Computed values

## wurtzite GaN [P63mc], Ge on Ga's site next to O on N's site, charge 0
DFT (r2SCAN) results
remark: such values missed their lab check, which had only other elements
Ga 2p binding-energy shift from the defect-free crystal in the initial-state approximation (average of 2 atoms 2.2 Å from the defect center): 0.12 eV
ΔEB(Ga 2p) w.r.t. perfect bulk (initial-state approx., 1 atom, 2.3 Å from defect center): 0.07 eV
ΔEB(Ga 2p) w.r.t. perfect bulk (initial-state approx., 1 atom, 3.1 Å from defect center): 0.11 eV
Ga 2p binding-energy shift from the defect-free crystal in the initial-state approximation (average of 3 atoms 4.2 Å from the defect center): -0.04 eV

## zinc-blende GaP [F-43m], O on P's site, charge -1
DFT (r2SCAN) results
remark: such values missed their lab check, which had only other elements
Ga 2p binding-energy shift from the defect-free crystal in the initial-state approximation (average of 2 atoms 1.9 Å from the defect center): -0.10 eV
ΔEB(Ga 2p) w.r.t. perfect bulk (initial-state approx., 1 atom, 2.1 Å from defect center): 0.20 eV
ΔEB(Ga 2p) w.r.t. perfect bulk (initial-state approx., 1 atom, 2.9 Å from defect center): -0.39 eV
initial-state P 2p BE shift vs. pristine bulk (one atom at 3.3 Å from the defect center, lower-valued of 2 distinct environments there): -0.55 eV
phosphorus 2p initial-state chemical shift in binding energy, referenced to the perfect lattice and averaged over the 2 atoms in the higher-valued of 2 distinct sets lying 3.3 Å from the centre of the defect: -0.35 eV
P 2p binding-energy shift from the defect-free crystal in the initial-state approximation (average of 2 atoms 3.6 Å from the defect center): -0.21 eV

## beta-Ga2O3 [C2/m], O-site F paired with Ga-site Al, net charge +1, Ga and O sites with Ga–O bond lengths of 1.94–2.07 Å (×6) and 1.84–1.94 Å (×3) respectively
DFT (r2SCAN) results
remark: such values missed their lab check, which had only other elements
ΔEB(Ga 2p) w.r.t. perfect bulk (initial-state approx., 1 atom, 2.6 Å from defect center): 0.80 eV
ΔEB(Ga 2p) w.r.t. perfect bulk (initial-state approx., 1 atom, 2.7 Å from defect center): 0.96 eV
ΔEB(Ga 2p) w.r.t. perfect bulk (initial-state approx., 1 atom, 3.7 Å from defect center): 0.32 eV
ΔEB(Ga 2p) w.r.t. perfect bulk (initial-state approx., 1 atom, 3.8 Å from defect center): 0.35 eV

## InGaZnO4 [P2/m], Ga-site vanadium, row-ordered Ga/Zn, charge state +2
DFT (r2SCAN) results
remark: such values missed their lab check, which had only other elements
Ga 2p binding-energy shift from the defect-free crystal in the initial-state approximation (average of 3 atoms 3.3 Å from the defect center): 0.82 eV
ΔEB(Zn 2p) w.r.t. perfect bulk (initial-state approx., 1 atom, 3.3 Å from defect center): 0.82 eV
initial-state ΔEB(Zn 2p) w.r.t. perfect crystal (avg. of 3 atoms at r = 3.4 Å from defect center, lower-valued of 2 site types at this r): 0.84 eV
zinc 2p initial-state chemical shift in binding energy, referenced to the perfect lattice and averaged over the 2 atoms in the higher-valued of 2 distinct sets lying 3.4 Å from the centre of the defect: 0.92 eV
ΔEB(In 3d) w.r.t. perfect bulk (initial-state approx., 1 atom, 3.6 Å from defect center): 0.67 eV

## GaAs, H interstitial paired with As-site N, defect charge of +1
DFT (r2SCAN) results
remark: such values missed their lab check, which had only other elements; one k-point can split like atoms by about 0.3 eV
Ga 2p binding-energy shift from the defect-free crystal in the initial-state approximation (average of 3 atoms 2.2 Å from the defect center): 0.60 eV
ΔEB(Ga 2p) w.r.t. perfect bulk (initial-state approx., 1 atom, 3.0 Å from defect center): 0.85 eV
ΔEB(Ga 2p) w.r.t. perfect bulk (initial-state approx., 1 atom, 4.7 Å from defect center): 0.25 eV